{"compound": "ScBiAl2O6", "space_group": "R32", "method": "r2SCAN", "atomic volume [Å³ per atom]": 10.1}